Computed values

a-In–Ga–Zn–O with cation ratio In:Ga:Zn = 1:4:1, Ga atom (bonded to 5 O; 2.42 Å from the defect) at interstitial H (charge -1; as a hydroxyl; nearest metals Ga at 2.4 Å, Ga at 2.7 Å, In at 2.8 Å, In at 3.0 Å and Ga at 3.1 Å) by r2SCAN (remark: such values missed their lab check; a learned potential made the glass; metals trap two of the electrons, and in HSE06 such forms are almost never as stable as charge +1) -> ⁷¹Ga NMR quadrupolar coupling parameter C_Q 12.3 MHz, electric-field-gradient (EFG) asymmetry η 0.58
amorphous Ga-Zn mixed oxide with a molar Ga-to-Zn ratio of 5:1, Ga atom (neighbours O at 1.84, 1.86 and 1.89 Å; H at 1.58 Å; nearest metal Ga at 2.77 Å; 1.58 Å from the defect) at an O vacancy with one H 2.4 Å away (charge -1; as H on metal; the missing O was bonded to 2 Ga and 1 Zn; the metals nearest to the vacant site are Ga at 1.5 Å, Zn at 1.7 Å, Ga at 2.1 Å, Ga at 2.6 Å and Ga at 2.9 Å) by r2SCAN (remark: such values missed their lab check; a learned potential made the glass; metals trap two of the electrons) -> ⁷¹Ga NMR quadrupolar coupling parameter C_Q 13.2 MHz, electric-field-gradient (EFG) asymmetry η 0.46
amorphous Ga-Zn mixed oxide with a molar Ga-to-Zn ratio of 2:1, Ga atom (bonded to 4 O and 1 H; to 4 O without the defect; 1.75 Å from the defect) at an O vacancy holding one H (charge -1; as H on metal; the missing O was bonded to 2 Ga and 2 Zn; nearest metals Ga at 1.8 Å, Zn at 2.1 Å, Zn at 2.1 Å, Ga at 2.4 Å and Ga at 3.3 Å) by r2SCAN (remark: such values missed their lab check; a learned potential made the glass; metals trap two of the electrons; includes a lasting rearrangement of the glass) -> ⁷¹Ga NMR quadrupolar coupling parameter C_Q 6.6 MHz, electric-field-gradient (EFG) asymmetry η 0.77
amorphous In-Ga mixed oxide with a molar In-to-Ga ratio of 1:2, Ga atom (bonded to 5 O at 1.85 to 2.08 Å), melt-quench model no. 4, without defects by r2SCAN with semicore states (remark: such values missed their lab check; a learned potential made the glass) -> ⁷¹Ga NMR quadrupolar coupling parameter C_Q -12.6 MHz
a-In–Ga–Zn–O with cation ratio In:Ga:Zn = 1:2:1, Ga atom (bonded to 5 O at 1.85 to 2.05 Å), melt-quench model no. 5, without defects by LAK on r2SCAN geometries (remark: such values missed their lab check; a learned potential made the glass) -> ⁷¹Ga NMR quadrupolar coupling parameter C_Q -21.6 MHz
amorphous Ga-Zn mixed oxide with a molar Ga-to-Zn ratio of 1:2, Ga atom (with a share of the trapped electrons; neighbours O at 1.90, 1.90, 2.08 and 2.12 Å; nearest metal Zn at 2.85 Å; 1.8 Å from the defect) at an O vacancy (charge 0; the missing O was bonded to 1 Ga and 3 Zn; nearest metals Zn at 1.6 Å, Zn at 1.7 Å, Ga at 1.8 Å, Zn at 2.3 Å and Zn at 3.5 Å) by r2SCAN (remark: such values missed their lab check; a learned potential made the glass; the sign means little, as η is near 1) -> ⁷¹Ga NMR quadrupolar coupling parameter C_Q 7.5 MHz, electric-field-gradient (EFG) asymmetry η 0.93
amorphous In-Ga-Zn oxide (In:Ga:Zn = 2:1:3), Ga atom (bonded to 4 O; 2.30 Å from the defect) at interstitial H (charge -1; as a hydroxyl; nearest metals Ga at 2.3 Å, Zn at 2.6 Å, Ga at 2.6 Å, In at 2.8 Å and In at 2.8 Å) by HSE06 on r2SCAN geometries (remark: such values missed their lab check; a learned potential made the glass; metals trap two of the electrons, and in HSE06 such forms are almost never as stable as charge +1; includes a lasting rearrangement of the glass) -> ⁷¹Ga NMR quadrupolar coupling parameter C_Q -7.0 MHz
amorphous In-Ga mixed oxide with a molar In-to-Ga ratio of 1:5, Ga atom (bonded to 4 O; 3.93 Å from the defect) at an O vacancy holding one H (charge -1; as H on metal; the missing O was bonded to 1 In and 2 Ga; nearest metals In at 1.9 Å, Ga at 2.0 Å, Ga at 2.8 Å, Ga at 3.5 Å and Ga at 3.6 Å) by r2SCAN (remark: such values missed their lab check; a learned potential made the glass; it may ionize in a larger cell; metals trap two of the electrons, and in HSE06 such forms are almost never as stable as charge +1) -> ⁷¹Ga NMR quadrupolar coupling parameter C_Q -15.7 MHz, electric-field-gradient (EFG) asymmetry η 0.62